Computed values

Q: What does GW (G₀W₀@PBE) give for zinc-blende ZnS in F-43m (+1.5% biaxial strain in the (001) plane)?
A: The calculated E$_{gap}$ is 3.02 eV.
Measurements on unstrained ZnS (β, F-43m) find a band gap of 3.6 eV (0 K).

Task: estimate the HSE06@PBE result for ZnMgCl$_{4}$ in P$\bar{4}$m2.
Answer: calculated E$_{gap}$ 5.64 eV